Calculated properties

Si dangling bond (backed by three O) with As in place of the Si near the interface of SiO2 on Si0.5Ge0.5(001) strained to Si, 3.2 Å into the a-SiO₂ from interface 2 by DFT (r2SCAN) (remark: one site in one model; shallow levels aren't counted) -> stable charge across the gap of Si0.5Ge0.5 0.00 e
Si dangling bond (backed by two Si and one Ge) with added F near the interface of HfO2/SiO2 on Si0.5Ge0.5(001) strained to Si, Si₀.₅Ge₀.₅ side of interface 4, the lower (001) face of Si₀.₅Ge₀.₅ against SiO₂, 0.6 Å in by HISS (remark: one site in one model; shallow levels aren't counted; a lower structure may be missing) -> stable charge across the gap of Si0.5Ge0.5 0.00 e